DFT (PBEsol) gives a neutral vacancy on the Se sublattice in CdHgZn2Se4 (P-42m) (periodic cell with 32 atoms) a mean outward shift of the defect site's first shell of neighbours of -0.138 Å and a largest shift of a host atom of 1.217 Å.
DFT (PBEsol) gives a Pd2AuZn(1 1 0) slab (Fm-3m) (4.4 Å thin film) a work function of 5.1 eV.